First-principles data

Within transition-state theory on ωB97M-V//r2SCAN+rVV10, the reaction Ru(dmbd)(CO)3 → Ru(dmbd)(CO)2* + CO (Ru(dmbd)(CO)3 = tricarbonyl(2,3-dimethylbutadiene)ruthenium) at a full inhibitor layer of (dimethylamino)trimethylsilane (bound by SiMe3(NMe2) + H* → SiC3H9* + C2H7N; 0.7 per nm²) on methylated amorphous SiO2 with 2.8 Si-CH3/nm² and 1.4 OH/nm² (model of SiOCH) (1.45 nm² supercell, gas pressure 10 Pa) (remark: not checked against measurements; a product has no bond to the surface, and might desorb; from a constrained structure, not a true saddle; one patch of a glass that a learned potential made; the slab may have a lower form; with estimated vibrations) is found to have a log10 of the net rate per site in s⁻¹ at 150 °C, ignoring competing reactions of -14.1, a log10 of the net rate per site in s⁻¹ at 250 °C, ignoring competing reactions of -11.7 and a log10 of the net rate per site in s⁻¹ at 350 °C, ignoring competing reactions of -10.1.

The reaction [C5H7O2]* + Mo(MeCp)(CO)2(NO) → [C5H7O2]Mo(MeCp)(CO)(NO)* + CO (Mo(MeCp)(CO)2(NO) = dicarbonyl(methylcyclopentadienyl)(nitrosyl)molybdenum) at a full inhibitor layer of acetylacetone (enol) (bound by Hacac + NH2* → C5H7O2* + NH3; 3.4 per nm²) on a-Si3N4 slab terminated by NH2 (4.3 nm⁻²) and NH (4.3 nm⁻²) (1.16 nm² supercell, gas pressure 10 Pa) was studied in transition-state theory on rev-vdW-DF2//r2SCAN+rVV10 (remark: not checked against measurements; from a constrained structure, not a true saddle; its edge-sharing tetrahedra may be unusually reactive; one patch of a glass that a learned potential made; the slab has a lower form; with estimated vibrations), where its log10 of the net rate per site in s⁻¹ at 150 °C, ignoring competing reactions equals -15.2, its log10 of the net rate per site in s⁻¹ at 250 °C, ignoring competing reactions equals -12.6 and its log10 of the net rate per site in s⁻¹ at 350 °C, ignoring competing reactions equals -10.8.

Within transition-state theory on rev-vdW-DF2//r2SCAN+rVV10, the reaction O-H* + AlMe2(OiPr) → O-AlMe2* + iPrOH (AlMe2(OiPr) = isopropoxodimethylaluminium) at a full inhibitor layer of acetic acid (bound by AcOH + OH* → C2H3O2* + H2O; 5.4 per nm²), less one molecule per cell, on amorphous Al2O3 with 7.2 OH per nm² (1.11 nm² cell, gas at 10 Pa) (remark: not checked against measurements; one patch of a glass that a learned potential made; the reference layer relaxed to a lower form; the slab has a lower form; with estimated vibrations) is found to have a log10 of the net rate per site in s⁻¹ at 150 °C, ignoring competing reactions of -8.6, a log10 of the net rate per site in s⁻¹ at 250 °C, ignoring competing reactions of -7.7 and a log10 of the net rate per site in s⁻¹ at 350 °C, ignoring competing reactions of -7.2.

Within transition-state theory on r2SCAN+rVV10, the reaction HCOOH → CHO2* + H* (by C-H scission) on bare W(110) (1.13 nm² cell, gas at 10 Pa) (remark: this method missed its lab check on sticking probabilities) is found to have a log10 of the net rate per site in s⁻¹ at 150 °C, ignoring competing reactions of 4.6, a log10 of the net rate per site in s⁻¹ at 250 °C, ignoring competing reactions of 4.5, a log10 of the net rate per site in s⁻¹ at 350 °C, ignoring competing reactions of 4.5 and a log10 of the net rate per site in s⁻¹ at 450 °C, ignoring competing reactions of 4.5.

The reaction HfCp(NMe2)3 → Hf(C5H5)(NMe2)2* + NMe2* (HfCp(NMe2)3 = (cyclopentadienyl)tris(dimethylamido)hafnium) at a full inhibitor layer of pivalic acid (bound by tBuCOOH → C5H9O2* + ½ H2; 3.8 per nm²) on bare Ru(0001) surface (1.57 nm² supercell, gas pressure 10 Pa) was studied in transition-state theory on r2SCAN+rVV10 (remark: not checked against measurements; from a constrained structure, not a true saddle; the final products' energy is unknown; the inhibitors move aside, over an unknown barrier; with estimated vibrations), where its log10 of the net rate per site in s⁻¹ at 150 °C, ignoring competing reactions equals -58.7, its log10 of the net rate per site in s⁻¹ at 250 °C, ignoring competing reactions equals -48.8 and its log10 of the net rate per site in s⁻¹ at 350 °C, ignoring competing reactions equals -42.1.

Within transition-state theory on r2SCAN+rVV10, the reaction O-H* + Ru(EtCp)2 → O-Ru(EtCp)* + EtCpH (Ru(EtCp)2 = bis(ethylcyclopentadienyl)ruthenium) at a full inhibitor layer of 3-hexyne (bound by hexyne + H* → C6H11*; 2.5 per nm²) on a-HfO2 with an OH site density of 6.7 sites/nm² (1.19 nm² supercell, gas pressure 10 Pa) (remark: not checked against measurements; from a constrained structure, not a true saddle; one patch of a glass that a learned potential made; with estimated vibrations) is found to have a log10 of the net rate per site in s⁻¹ at 150 °C, ignoring competing reactions of -24.9, a log10 of the net rate per site in s⁻¹ at 250 °C, ignoring competing reactions of -20.5 and a log10 of the net rate per site in s⁻¹ at 350 °C, ignoring competing reactions of -17.5.